Calculated properties

MgCaGe (P4/nmm, no. 129) was studied in PET-OMat-S (machine-learned potential), where its cell volume per atom equals 24.0 Å³ per atom.

PtAg (P4/nmm, no. 129) was studied in DFT-PBEsol, where its minimum optical phonon frequency ω$_{min}$ at the Γ point (imaginary modes negative) equals 81.35 cm⁻¹, its phonon resistivity ρ$_{ph}$ perpendicular to c at T = 300 K equals 9.258 μΩ·cm, its ρ$_{c}$ (phonon-limited, 300 K) equals 15.03 μΩ·cm, its electron-phonon coupling parameter equals 0.364 and its electronic mean free path at T = 300 K equals 10.76 nm.

Within r2SCAN+D3(BJ)-ATM, TiSiO$_{4}$ (titanium orthosilicate) (Pnc2, no. 30) (remark: without LO-TO splitting) is found to have an ω$_{max}$(Γ) of 881 cm⁻¹.

Hg$_{2}$Cd$_{2}$MgTe$_{5}$ (I$\bar{4}$m2, no. 119) was studied in AM05 (remark: without LO-TO splitting), where its ω$_{max}$(Γ) equals 274 cm⁻¹.